DFT results

1. monoclinic Cu2Si2PBi3 (C2): PET-MAD-S 1.6 (machine-learned potential) formation energy per atom 0.20 eV/atom
2. monoclinic intermetallic V5Au7 (C2/m): MACE-MPA-0 (machine-learned potential) formation energy per atom 0.05 eV/atom
3. tetragonal intermetallic Sc3Cu2Zn (P4/mmm): DFT-LDA formation energy per atom -0.31 eV/atom
4. trigonal tin dioxide (P-3m1): r2SCAN+D3(BJ) formation energy per atom -1.71 eV/atom [experiment: SnO2 (P42/mnm): formation enthalpy = -579 kJ/mol (298 K)]
5. tetragonal GaBSb2 (P-4m2): MACE-MPA-0 (machine-learned potential) formation energy per atom 0.21 eV/atom
6. hexagonal tungsten carbide: HSE06 hybrid DFT formation energy per atom -0.20 eV/atom [experiment: formation enthalpy = -38.1 kJ/mol (hexagonal, 298 K, error above 10%)]
7. tetragonal intermetallic Cd6LaSc (P4/mmm): PET-OMAD-S (machine-learned potential) formation energy per atom -0.22 eV/atom
8. Co2Sn3Pb (Fmm2): r2SCAN+rVV10 formation energy per atom 0.15 eV/atom
9. tetragonal ordered Mg0.6Hg0.4Se (I-4m2): HSE06 hybrid DFT formation energy per atom -0.97 eV/atom
10. rhombohedral zinc iridium fluoride (ZnIrF6) (R-3): HSE06 hybrid DFT formation energy per atom -1.94 eV/atom
11. Y2Mn3CoGa4 (P-4m2): r2SCAN meta-GGA (remark: not the ground state) formation energy per atom -0.43 eV/atom
12. trigonal intermetallic Co2Cu7 (P-31m): r2SCAN meta-GGA formation energy per atom 0.08 eV/atom